First-principles data

PtNi₅W₂ (space group P4̄m2), far pair by r2SCAN+SOC (remark: doubtful: it includes the strain energy of another functional's geometry) -> pair interaction energy (negative = attractive) 0.026 eV
Bi₂SmO₄Cl (space group P4/mmm), substitutional Br on the Cl site, 1 in 4 by HSE06 -> net magnetic moment of the simulation cell (spin only) 20 μ_B, largest local spin magnetic moment μ_spin 4.973 μ_B
Sn₄Ga₆PdCuCa₆ (space group P6̄2m) by PET-MAD-S 1.6 (machine-learned potential) -> Debye characteristic temperature from elastic data 273.2 K
thortveitite-type dicalcium diarsenate (space group C2/m) by HSE06 -> cell length a 7.056 Å, cell length b 9.357 Å, lattice constant c 4.930 Å, mass density 3.563 g/cc, average nearest-neighbor distance ⟨d_NN⟩ 1.791 Å, conventional unit cell angle β 101.6 deg
Zn₂ScLa (space group P4/mmm), neutral vacancy on the Sc sublattice, 32-atom cell, from the pure elements by LDA (remark: doubtful: it includes the strain energy of another functional's geometry) -> energy of formation 2.35 eV
chromium sesquioxide (Cr₂O₃) (space group Immm), (010)-oriented surface, 3.9 Å film by PBEsol (remark: not the ground state) -> CBM depth below vacuum 3.66 eV; vs experiment: Cr2O3 (R-3c): electron affinity = 3.93 eV
RuPd3SiGe3 (space group Pm) by r2SCAN -> volume per atom 15.4 A^3/atom
InRh₄NbMg₂ (space group P4/mmm), substitutional Pt on the Rh site, 1 in 16 by PBEsol -> electronic DOS in a window of about ±0.4 eV centered on the Fermi energy 0.396 states/eV per atom
Ta2Ni3 (space group P4/nmm), (100) surface, 9.4 Å film by HSEsol -> work function 4.30 eV
Sn3Si5CGe7 (space group Cm), neutral Si vacancy (site 3 of 5), 48-atom cell by r2SCAN -> electronic DOS in a window of about ±0.4 eV centered on the Fermi energy 0.155 states/eV per atom
ordered Hg₀.₂₅Zn₀.₇₅S (space group P4̄3m), substitutional Ag on the Hg site, 1 in 4 by r2SCAN -> substitution energy 0.96 eV
HgCd₄S₄Te (space group Cm) by LDA (remark: doubtful: it includes the strain energy of another functional's geometry) -> formation energy from the elements -0.52 eV atom⁻¹